rev-vdW-DF2 gives a C dopant on a N site (C_N) (next to 3 In and 3 Nb) in hexagonal In2 N4 Nb1 Ta1 (#187) (x_C = 6.25%) a density of states within about 0.4 eV of the Fermi level of 0.176 states/eV per atom.